DFT results

Within WC, rhombohedral Mo<sub>2</sub>W<sub>2</sub>Nb<sub>3</sub> (R-3m) is found to have a density of states N(E) averaged over approximately E<sub>F</sub> ± 0.2 eV of 0.537 states/eV per atom.
Within r2SCAN, Ga3N2As (P3m1) is found to have a wavenumber of the lowest-lying optical phonon at the Brillouin zone centre (negative if imaginary) of 47.14 1/cm.
Within PBEsol, Mg3Y3PdSi2 (P-62m) is found to have a wavenumber of the lowest-lying optical phonon at the Brillouin zone centre (negative if imaginary) of 108.9 1/cm, an e-ph resistivity at 300 K (I ∥ ab) of 75.03 μΩ cm, a ρ<sub>ph</sub>(300 K) along c of 24.92 μΩ cm, an electron-phonon interaction constant lambda of 0.272 and a mean free path l<sub>e</sub> of conduction electrons at 300 K of 6.689 nm.
tetragonal InTlSeI<sub>6</sub> (I-4) was studied in PBEsol, where its volume per atom equals 35.8 Å^3/atom.